- Ga$_{2}$O$_{3}$ in the amorphous phase, O atom (bonded to 3 Ga; 3.56 Å from the defect) at an O vacancy holding two H (charge +2; as one H on metal and a hydroxyl; the missing O was bonded to 3 Ga; nearest metals Ga at 1.7 Å, Ga at 2.1 Å, Ga at 2.9 Å, Ga at 3.3 Å and Ga at 3.4 Å): HSE06 on r2SCAN geometries (remark: such values missed their lab check; a learned potential made the glass) NQCC C_Q for ¹⁷O -5.49 MHz
- polar o-ZrO$_{2}$ with 6.25% of the cations replaced by Nd and 1.56% of the O sites left vacant as compensation, clamped to the polar phase's (111) plane at -2% biaxial strain, in its own lowest orientation, one quasi-random Zr30Nd2O63 cell: r2SCAN+rVV10 (remark: not checked against measurements) relative energy (polar Pca2_1 film = 0) -0.8 meV per formula unit
- ScF$_{3}$(100) (6-fold coordinated site), reaction Sc(HCOO)* + 2 F* → Sc vacancy + ScF2(HCOO)(g) at a top Sc atom (originally bonded to 6 F), 1.62 nm² cell: rev-vdW-DF2//r2SCAN+rVV10 (remark: not checked against measurements; includes a rearrangement of the surface; the vacancy's form may be peculiar to r2SCAN+rVV10) ΔE$_{des}$ of the etch product 4.65 eV
- Ru(0001), with a full layer of H in fcc hollows, recoil ejection of Ru from the surface, kick along the outward normal to the Ru atom, which has 9 Ru-Ru and 3 Ru-H bonds to the surface and lies 1.04 Å below the highest atom, 1.01 nm² cell at 0 K, one trajectory after a recoil of 8.639 eV: r2SCAN molecular dynamics height of the Ru atom above its initial position at 13.99 fs 0.55 Å, height of the Ru atom above its initial position at 27.19 fs 1.03 Å, height of the Ru atom above its initial position at 42.59 fs 1.55 Å, height of the Ru atom above its initial position at 57.99 fs 2.01 Å, height of the Ru atom above its initial position at 77.79 fs 2.51 Å, height of the Ru atom above its initial position at 104.19 fs 3.03 Å
- interfacial La in the Cu(111)/bcc-Ta(110) coincidence-lattice supercell, one solute atom per 0.78 nm², matched at 14:10 surface cells, rotated by 10.2°, Ta strained by 3.1% and -2.7%: DFT-r2SCAN (remark: this method missed its lab check; an idealized interface, with no sites tried inside the Ta; the conductor would break within itself first) change in Griffith work of interfacial separation per solute atom (Rice-Wang, negative if embrittling), solute on the tantalum fracture surface -2.30 eV, ΔW$_{sep}$ (solute on the Ta fracture surface) -0.48 J m⁻²
- monoclinic HfO$_{2}$, Nb at the Hf position adjacent to Sn at the Hf position, charge 0, spin 1/2, about C1 symmetry, nucleus: O with 1 Nb at 2.16 Å and 3 Hf at 2.16 to 2.26 Å, 2.16 Å from the atom with the most spin: DFT-HSE06 Fermi contact hyperfine coupling a$_{iso}$ of ¹⁷O 0.70 MHz, ¹⁷O anisotropic hfi parameter (A∥ − a)/2 -4.34 MHz, ¹⁷O C$_{Q}$ -1.14 MHz, electric field gradient asymmetry parameter 0.18, net spin within the atom's Voronoi cell 0.037 electrons, p contribution to the site's PAW-sphere spin magnetisation 0.011 electrons
- Cu (Fm$\bar{3}$m), Co impurity on the (100) surface, unreconstructed, with the step along [011], on the vicinal (9 -1 1) surface with terraces 11.4 Å wide, one Co per 7.6 Å of step, with Co in place of a step-edge Cu atom: DFT-PBEsol Co site moment, m(Co) 1.7 Bohr magnetons
- Sn-doped cubic BN (F-43m) with 6.25% of the B sites substituted (5.3×10²¹ cm⁻³), periodic array of neutral dopants, at the undoped r2SCAN lattice, no spin-orbit coupling: TASK on r2SCAN geometries (remark: not checked against measurements) Fermi level referenced to the CBM in the charged, jellium-compensated undoped cell with as many conduction electrons 1.211 eV
- layer of (001)-oriented m-HfO$_{2}$ with an amorphous SiO$_{2}$ underlayer, Si atom (bonded to 4 O at 1.62 to 1.67 Å; 5.1 Å from the defect's centre; 0.6 Å into the amorphous SiO2 from the interface) at interstitial H (charge +1; 0.6 Å into the amorphous SiO2 from the interface) in a stack: PBEsol ΔSCF on HSE06 geometries (remark: atoms' shifts narrowly missed their lab check; one small model of the interface; the frozen core made Si's shifts 12% too large in test molecules) ΔBE(Si 2p) vs. the interior mean of defect-free amorphous SiO$_{2}$ 0.06 eV, Si 2p ΔBE (initial-state part, ref. mean BE inside a-SiO$_{2}$ without the defect) 0.58 eV, core-hole screening part of the silicon 2p XPS peak shift from the mean position inside the defect-free amorphous SiO$_{2}$ layer -0.52 eV
- initially bare Mo(110), then modified (added Cl: 7.2 per nm²), recoil ejection of MoCl2 from the surface, kick along the outward normal to the group MoCl2 as a whole with ligands that it shared with its neighbours, which has 10 Mo-Mo and 4 Cl-Mo bonds to the surface and whose Mo lies 1.90 Å below the highest atom, 0.84 nm² cell at 0 K, one trajectory after a recoil of 9.827 eV: r2SCAN molecular dynamics maximum atomic displacement in the slab as the MoCl$_{2}$ clears the surface 0.25 Å
- a-InGaZnO (In:Ga:Zn = 5:1:6), In atom (bonded to 6 O; 2.81 Å from the defect) at interstitial H (charge +1; as a hydroxyl; nearest metals In at 2.6 Å, Zn at 2.7 Å, In at 2.8 Å, In at 2.8 Å and Ga at 2.9 Å): DFT-r2SCAN (remark: such values missed their lab check, which had only other elements; a learned potential made the glass) ¹¹⁵In quadrupolar coupling constant C_Q 150 MHz, quadrupolar asymmetry parameter η$_{Q}$ 0.15
- SiO$_{2}$(101) (α-cristobalite, 4.9 single silanols/nm²), band of the bend of OH bonded to Si (mixed with the Si-O stretch of OH bonded to Si; the higher in wavenumber of 2 such; one mode per cell) at the reacting site after the step In-O-H* + HfCl4 → In-O-HfCl3* + HCl (earlier: InMe3 binds at O-H and loses Me as CH4, then H2O replaces the grafted group's Me with OH, releasing CH4 (twice)), 1.6 nm² cell: r2SCAN+rVV10 (remark: the product may have lower forms) contribution of the assigned motion to the band 68 %